(111) face of bare nickel, ordered monolayer of the phosphonic acid C10H6F17O3P (R-PO(OH)2 → RPO3H* + ½ H2, R = 1H,1H,2H,2H-perfluorodecyl), 2.75 molecules per nm², 1 per cell | optB88-vdW on rev-vdW-DF2 geometries (remark: not checked against measurements; uncertain by about 0.2 μB) | Δμ<sub>spin</sub> of the ferromagnetic slab (coated − uncoated): 0.0 μB per molecule
(0001) face of bare cobalt, ordered monolayer of the phosphonic acid C18H39O3P (R-PO(OH)2 → RPO3* + H2, R = octadecyl), 4.76 molecules per nm², 1 per cell | rev-vdW-DF2 (remark: not checked against measurements; uncertain by about 0.2 μB) | Δμ<sub>spin</sub> of the ferromagnetic slab (coated − uncoated): 0.7 μB per molecule